Computed values

[r2SCAN] CsCu5Se3(001) slab in Pmma, Cs-terminated, with 2 Se beneath (remark: The ionisation energy lies outside the usual range, so it may be wrong): surface energy = 0.36 J m-2
[r2SCAN] Rh2WO6(110) slab in P42/mnm, terminated by 3 O, with Rh4W2O6 beneath: surface energy = 1.32 J m-2
[r2SCAN] kieserite-type ZnSeO4·H2O(111) slab, O-terminated, with O beneath: surface energy = 0.42 J m-2
[r2SCAN] BaCF(111) slab in C2/m, F-terminated, with Ba beneath: surface energy = 0.34 J m-2
[r²SCAN+rVV10] Pd(SO4)2(010) slab in C2/m, terminated by 2 O, with PdS2O4 beneath: surface energy = 0.13 J m-2
[r2SCAN] NbNi4P16 in C2/c, (001) surface, ending in half a plane of Nb over P: surface energy = 1.11 J m-2
[r2SCAN] CoGaAl2(010) slab in Cmcm, Ga-terminated, with 2 Al beneath: surface energy = 1.27 J m-2
[r²SCAN+rVV10] Tm6FeSb2(10-10) slab in P-62m, Tm-terminated, with Sb beneath: surface energy = 1.14 J m-2
[r²SCAN+rVV10] In7AlAs8(100) slab in F-43m, terminated by half a layer of In, with 4 As beneath: surface energy = 0.88 J m-2
[r2SCAN] CdSiN2(010) slab in Pna21, N-terminated, with CdSi beneath: surface energy = 1.92 J m-2
[r2SCAN] half-Heusler ScAuSn(100) slab in F-43m, terminated by half a layer of Au, with ScSn beneath: surface energy = 1.34 J m-2
[r2SCAN] CsCl-type TiRu(111) slab, terminated by half a layer of Ru, with Ti beneath: surface energy = 3.10 J m-2
[r2SCAN] Zr6CN(2-1-12) slab in P-31c, terminated by half a layer of C, with 2 Zr beneath: surface energy = 1.85 J m-2
[r2SCAN] Mg2Ta2O7(001) slab in P-1, terminated by half a layer of O, with O and Mg beneath: surface energy = 1.14 J m-2
[r2SCAN] rock-salt TiN in Fm-3m, (111) surface, ending in half a plane of Ti over N: surface energy = 3.31 J m-2
[r²SCAN+rVV10] CdIn4P4Se(11-20) slab in R3m, CdIn4P4Se-terminated, with CdIn4P4Se beneath: surface energy = 0.77 J m-2
[r2SCAN] SrZnSi in P63/mmc, (10-12) surface, ending in ZnSi over 2 Sr: surface energy = 0.93 J m-2
[r2SCAN] FeB-type YPt(100) slab, Pt-terminated, with Y beneath: surface energy = 1.34 J m-2
[r2SCAN] BaGa2B2O7(110) slab in Cmcm, O-terminated, with GaO2 beneath: surface energy = 0.91 J m-2
[r2SCAN] Ba2Nd2Co4O11 in Pmmm, (011) surface, ending in half a plane of O over O: surface energy = 0.91 J m-2
[r2SCAN] RbNbO3(01-1) slab in P-1, terminated by half a layer of Rb, with O beneath: surface energy = 0.32 J m-2
[r2SCAN] TmCuSi in P63/mmc, (10-10) surface, ending in CuSi over 2 Tm: surface energy = 2.03 J m-2
[r²SCAN+rVV10] Ba3AlO(100) slab in Pm-3m, terminated by half a layer of Ba2O, with BaAl beneath: surface energy = 0.66 J m-2
[r²SCAN+U] NaCrF6(001) slab in Pnma, F-terminated, with 2 F and Cr beneath: surface energy = 0.16 J m-2